First-principles data

Ba-La compound Ba8La [I4/mmm, no. 139], (100) slab, 12.6 Å thin film | HSE06 | WF: 2.3 eV